ωB97X-D3(BJ) gives an intermediate of the gas-phase ligand exchange AlH(CH3CH(CH3)O)(CH3) + BH3 → AlH2(CH3CH(CH3)O) + BH2CH3 (singlet, with both the old and the new bonds) a distance between the B and C atoms that become bonded in the reaction of 1.70 Å and a Mayer bond order of the B–C bond formed in the reaction of 0.82.